According to HSE06, Mg2ZnNiF8 (space group P-1) has a theoretical bandgap of 6.51 eV.

According to BEEF-vdW, the Sn(Zr) defect in Hf3ZrO (space group R-3m) (sublattice concentration 1/7) (remark: doubtful: it includes the strain energy of another functional's geometry) has a substitutional energy of 0.18 eV.

At the PET-OMAD-S (machine-learned potential) level, Cd5HgS3Se3 (space group Cm) shows an average volume per atom of 26.5 Å3/atom.

According to PET-OMat-S (machine-learned potential), Nb8Ru (space group I4/mmm) has a single-crystal elastic constant C44 of 24.83 GPa, a maximum zone-centre vibrational frequency of the computational cell of 216.7 1/cm, a Poisson's ratio (Hill) of 0.405, an isotropic aggregate V_P of 5.202 km/s, a S-wave velocity of the polycrystalline material of 2.077 km/s and a Debye temperature (elastic) of 268.5 K.